Simulation summary

DFT-HSE06 run on Ti5ZnGa2 (space group I4/mmm, No. 139), (100) surface, thickness t = 6.0 Å finished: workfunction = 4.0 eV
r²SCAN+D3(BJ)-ATM run on Rh3Cu5 (space group R-3m, No. 166), neutral Cu-site vacancy (site 3 of 3), Rh-rich environment, 32 atoms per supercell finished: energy of formation = 1.4 eV
PBEsol+DMFT run on Ag4Mn3Te8 (space group R-3m), Al substituting for Mn, 1 in 6 finished: largest long-lived d-shell local moment in the paramagnetic state = 3.869 μ_B, maximum equal-time d-shell moment = 3.985 μ_B
DFT-r2SCAN run on YMn2B2 (space group I4/mmm, No. 139) finished: a-axis length = 3.590 Å, lattice parameter c = 9.967 Å
DFT-r2SCAN run on Ba4IrS6 (space group R-3c) finished: reflectance (589 nm) = 21.07 %, refractive index n (λ = 589 nm) = 2.692, optical extinction coefficient at a wavelength of 589 nm = 0.107, refractive index n (λ = 193 nm) = 2.062, optical extinction coefficient at a wavelength of 193 nm = 1.560
DFT (LDA) run on PdCuZn2 (space group P4/mmm, No. 123), In replacing Pd, 1/8 substitution finished: density of electronic states g(E) within roughly 0.4 eV on either side of the Fermi level = 0.305 states/eV per atom
r²SCAN+SOC run on CsNa2F3 (space group Immm, No. 71) finished: heat of formation = -2.9 eV atom⁻¹
DD-PBE0 run on MgZnSi2P4 (space group I-4), As substituting for P, 1 in 16 finished: calculated maximum bandgap in the neighbourhood of the Fermi energy = 1.923 eV, calculated E_LUMO − E_HOMO = 1.923 eV
DFT-r2SCAN run on MgCdZn2Se4 (space group Cm, No. 8) finished: calculated electronic band gap = 1.5 eV
r²SCAN+SOC run on BaPt3Cu2 (space group P6/mmm, No. 191), neutral Cu-on-Pt antisite, 36-atom simulation cell finished: density of electronic states g(E) within roughly 0.4 eV on either side of the Fermi level = 0.449 states/eV per atom
DFT-HSE06 run on Zr3Pt3ZnAl2, (010) film, ~12 Å thick ({10-10} of the parent hexagonal lattice), outermost Pt replaced by Ni finished: calculated electronic band gap = 0.0 eV
DFT-HSE06 run on FrLuS2 (space group P6_3/mmc, No. 194), (11-20) surface, thickness t = 9.9 Å finished: calculated min. direct gap = 2.936 eV